Computed values

single Cl adatom on 1L-WSe2; r2SCAN+rVV10; distance to the nearest Se atom (at its lowest site): 2.56 Å; height above the clean surface's outermost atom (at its lowest site): 2.48 Å; Bader charge (at its lowest site): -0.40 e; magnitude of its Hirshfeld spin moment (at its lowest site): 0.47 μB